formula; symmetry; functional; remark; formation energy from the elements [eV/atom]
GeSn2Te3; P-3m1; HSE06 hybrid DFT; -; -0.18
GaAu2AlBa; I-4m2; PET-OMat-S (machine-learned potential); -; -0.58
Ag2LaMg; R-3m; HSE06 hybrid DFT; doubtful: it includes the strain energy of another functional's geometry; -0.29
Nb2CSi; Imm2; HSE06 hybrid DFT; -; -0.33
BiLaNa2Te3S; Pm; r2SCAN meta-GGA; -; -1.24
Pb5S2Se3; I4/mmm; PET-OMAD-S (machine-learned potential); -; -0.53
ordered Ga0.5Al0.5As0.5Sb0.5; R3m; DFT-LDA; doubtful: it includes the strain energy of another functional's geometry; -0.25
PdBa; R-3m; LAK; -; -0.51